DFT results

compound & symmetry & system & functional & electron affinity [eV] \\
\hline
AgIn₂Te₃I (010) & Cm & 8.9 Å film & HSE06 hybrid DFT & 4.04 \\
CsSnSbBr₆ (112̄0) & P312 & 3.7 Å film & DFT (PBEsol) & 3.75 \\